Computed values

formula, case, theory, remark, O K-edge XAS peak cross-section (1st of 3 peaks) [Mb], O K-edge XAS intensity at the top of peak 2 of 3 (as a cross section) [Mb], maximum cross-section of the 3rd of 3 peaks in the O K-edge absorption spectrum [Mb]
InGaZnO4 quenched into the amorphous state at 270 K ps⁻¹, "O atom (neighbours Ga at 1.80 Å (which has 4 O), Ga at 1.86 Å (4 O), In at 2.38 Å (6 O)), melt-quench model no. 1, without defects, 1 eV smearing, energy calibration from the experimental ZnO peak position", LAK with a full core hole on r2SCAN geometries, not checked against measurements; a learned potential made the glass, 1.51, 0.62, 0.40